Calculated properties

1. ZnMnBr4 (space group R-3m): r2SCAN+U+rVV10 ΔEf -1.11 eV atom⁻¹
2. LaTaO4 (lanthanum orthotantalate) (space group P2/c): r2SCAN net magnetization 0.00 Bohr magnetons per atom
3. β-rhenium(IV) chloride (space group P2/c): r2SCAN+rVV10 highest magnetic moment on any atom 1.26 μ_B, volume magnetization μ0M 0.00 T, lowest energy among non-FM spin configurations, referenced to FM -57 meV per magnetic atom
4. NaRu2As2 (space group I4/mmm), no spin: r2SCAN crystal density 6.95 g/cm^3, E_coh 4.31 eV atom⁻¹, DOS at the Fermi level 0.46 per eV per atom
5. A15 vanadium-gallium (space group Pm-3n): PBE mean atomic volume 13.7 A^3/atom
6. Ti2CBr2 (space group R-3m): r2SCAN+D3 ΔEf -1.26 eV atom⁻¹
7. Na3TlF6 (space group C2/m): r2SCAN crystal density 4.15 g/cm^3, energy relative to competing phases 51 meV per atom, E_coh 3.62 eV atom⁻¹
8. UIr3Si2 (space group P6/mmm): PBE ΔEf -0.66 eV atom⁻¹